First-principles data

* the reaction MoO(OH)Br2* → MoOBr2* + OH* on Si-terminated tetragonal MoSi2(112): optB88-vdW//rev-vdW-DF2 (remark: this method puts whole depositions too far uphill; the surface itself rearranges) energy of reaction with all species adsorbed separately -0.66 eV